Computed values

crystal; symmetry; system; functional; remark; result
Pt-Ag-In compound Pt₂AgIn; P4/mmm; -; PBE; -; calculated band gap Eg 0.0 eV
CSi₉; I-4m2; -; PET-OMAD-S (machine-learned potential); -; softest optical mode frequency at q = 0 (negative if unstable) 100.7 cm^-1
TaNbCN; R3m; shear strain of +4.5% between the [1-100] and [0001] directions; SevenNet-0 (machine-learned potential); -; "strain energy 7.829 meV atom⁻¹; shear stress τ 5.436 GPa"
NbRuO4; Cmmm; +1% biaxial strain in the (010) plane; TPSS; -; average DOS within approximately ±0.2 eV of the Fermi level 0.640 states/eV per atom
sodium lanthanum vanadium oxide NaLaVO₄; I4mm; -; PBE; -; magnetic moment per atom 0.1 Bohr magnetons per atom
In₇P₂As₅; R3m; -; GFN1-xTB (tight binding); -; "C44 13.57 GPa; polycrystalline Poisson's ratio ν (Hill average) 0.369; estimated Vickers hardness (empirical correlation) 2.449 GPa; polycrystalline longitudinal sound velocity 3.830 km s⁻¹; polycrystalline shear wave velocity 1.744 km s⁻¹; θD from the mean sound velocity 193.7 K"
theta-TaN; P-6m2; -; r2SCAN+rVV10; -; "electronic density of states at the Fermi level N(EF) 0.027 states/eV per atom; energy relative to the P-62m phase 12.73 meV atom⁻¹"
Ti₃Ni₃GeSi₂; P-6; -; r²SCAN; doubtful: it includes the strain energy of another functional's geometry; formation enthalpy -0.8 eV/atom